Computed values

Q: What does r²SCAN+rVV10 give for SrZnSbF [P4/nmm]?
A: The bulk modulus is 54 GPa.

Q: What does r²SCAN, of the electrons alone, at long wavelengths give for BiAl(BO3)2 [C2]?
A: The birefringence is 0.146 and the refractive index is 1.724.

Task: estimate the r²SCAN+rVV10 result for the (001) surface of Sn4TeSe3 [Pm].
Answer: surface energy 0.26 J/m²

Task: estimate the r²SCAN+rVV10 result for Zn3MnSe4 [P-43m].
Answer: shear modulus 24 GPa and Young's modulus 65 GPa

Task: estimate the r²SCAN+rVV10 result for AgHg2AlS4 [I-4].
Answer: density 5.95 g/cm³, energy above competing phases 32 meV/atom and cohesive energy 3.13 eV/atom

Task: estimate the PBEsol result for Ni2GaAl2 [P-3m1].
Answer: formation energy -0.56 eV per atom

Q: What does r2SCAN give for ScO2 [C2/m]?
A: The density is 4.04 g/cm³, the energy above competing phases is 78 meV/atom and the cohesive energy is 6.36 eV/atom.

Q: What does r2SCAN give for BeZnSi2As4 [I-4]?
A: The volume is 20.2 Å³ per atom.

Task: estimate the Boltzmann equation in r²SCAN result for Tb2SnS5 [Pbam].
Answer: share of the lattice thermal conductivity that is tunnelling between modes at 300 K by the Boltzmann equation in r2SCAN 5.90 %, ratio of the best direction's lattice thermal conductivity to the worst's at 300 K by the Boltzmann equation in r2SCAN 1.82, lattice thermal conductivity in its worst direction at 300 K by the Boltzmann equation in r2SCAN 2.61 W/(m K), mean width of the phonons, as a share of their frequency, at 300 K by the Boltzmann equation in r2SCAN 1.85 %, mean lattice thermal conductivity at 300 K by the Boltzmann equation in r2SCAN 3.65 W/(m K) and mean lattice thermal conductivity in r2SCAN at 300 K in grains of 20 nm 1.7 W/(m K)

Task: estimate the r2SCAN result for Ca3Au2Zn2P4 [P-3m1].
Answer: density 5.74 g/cm³, energy above competing phases 21 meV/atom, cohesive energy 3.61 eV/atom and states at Fermi level 0.07 per eV per atom

Task: estimate the HSE06 result for Sr2LaNbO6 [P2_1/c].
Answer: calculated band gap 4.74 eV

Q: What does r²SCAN+rVV10 give for HfSn2 [P6222]?
A: The plasma frequency along a is 4.88 eV, the plasma frequency along b is 4.88 eV, the plasma frequency along c is 4.37 eV and the highest plasma frequency of any direction is 4.88 eV.

Task: estimate the r2SCAN result for the (100) AlSiCN surface [Pca2_1].
Answer: surface energy 2.47 J/m²

Task: estimate the AMSET without the carriers' screening of phonons (r²SCAN's bands fitted to HSE06's, with spin-orbit coupling) result for aragonite-type LaBO3.
Answer: mobility of electrons at 600 K by AMSET 0.0 cm²/(V s), peak power factor with electrons at 600 K by AMSET 1.7 μW/(cm K²), Seebeck coefficient with 10¹⁹ electrons per cm³ at 600 K by AMSET -553 μV/K, peak figure of merit with electrons at 600 K for an assumed lattice 0.10, mobility of electrons at 600 K by AMSET along the second-best axis 0.0 cm²/(V s) and rate at which polar phonons scatter electrons in the pure crystal at 600 K 967.0 per ps

Q: What does HSE06 give for Cu2ZnGeTeS3 [P1] (temperature: 300)?
A: The lattice thermal conductivity along c at 300 K by the Boltzmann equation in HSE06 is 5.13 W/(m K).

Q: What does r2SCAN give for Sc2UO6 [P4_2/mnm]?
A: The calculated band gap is 2.19 eV.

Task: estimate the r2SCAN result for the (100) KSmB12 surface [Fm-3m].
Answer: work function 3.53 eV

Task: estimate the HSE06 result for ordered Mg0.75Hg0.25Te [P-43m] (temperature: 300).
Answer: lattice thermal conductivity along c at 300 K by the Boltzmann equation in HSE06 3.03 W/(m K)

Q: What does r2SCAN give for the (001) surface of AgGa(SeO4)2 [C2/m]?
A: The surface energy is 0.34 J/m².

Q: What does r2SCAN give for Ca2SnGeN4 [I-42m]?
A: The volume is 15.1 Å³ per atom.

Task: estimate the Boltzmann equation in r²SCAN+U result for Ba3Fe2TeO9 [P63mc] (remark: without scattering by spins).
Answer: ratio of the best direction's lattice thermal conductivity to the worst's at 300 K by the Boltzmann equation in r2SCAN+U 1.01, lattice thermal conductivity in its worst direction at 300 K by the Boltzmann equation in r2SCAN+U 2.59 W/(m K) and mean lattice thermal conductivity in r2SCAN+U at 300 K 2.60 W/(m K)

Task: estimate the r2SCAN result for Ca3Ga3Al [Imm2].
Answer: density 3.44 g/cm³, energy above competing phases 26 meV/atom, cohesive energy 3.12 eV/atom and states at Fermi level 0.44 per eV per atom

Q: What does r2SCAN give for oP10-FeB4 (remark: the magnetic order is undecided)?
A: The largest atomic moment is 0.13 μB, the magnetisation is 0.06 T, the size of the spin polarisation at Fermi level is 58 % and the lead of parallel spins over the best other order is 2 meV per magnetic atom.

Task: estimate the r2SCAN result for Tb6ScS8 [Fm-3m].
Answer: bulk modulus 91 GPa

Task: estimate the Meep, on r²SCAN result for pyrite-type PdN2 [Pa-3].
Answer: wire-grid extinction ratio at 193 nm -8.7 dB and wire-grid transmittance at 193 nm 5 %

Q: What does HSE06 give for Zn3GaAlO6 [R3m]?
A: The calculated least direct gap is 3.08 eV.

Q: What does r2SCAN give for Hf4CN [I4_1md]?
A: The density is 12.95 g/cm³, the energy above competing phases is 38 meV/atom, the cohesive energy is 7.35 eV/atom and the states at Fermi level is 0.42 per eV per atom.

Q: What does r2SCAN give for Ca3Au7Sn2Ge2 [Imm2]?
A: The bulk modulus is 82 GPa.

Q: What does DD-r²SCANH with spin-orbit coupling give for ullmannite-type IrSbS?
A: The calculated band gap is 1.94 eV.

Task: estimate the r2SCAN result for Zn3Cr3O8 [R-3m].
Answer: density 5.50 g/cm³, energy above competing phases 23 meV/atom, cohesive energy 4.73 eV/atom and states at Fermi level 0.25 per eV per atom

Q: What does r2SCAN give for PbSb2O6-type SrSb2O6 [P-31m]?
A: The formation energy is -2.08 eV per atom.

Task: estimate the strained cells' stresses (r²SCAN) result for RhSbTe [P2_13].
Answer: longitudinal modulus, as AMSET was given it 210 GPa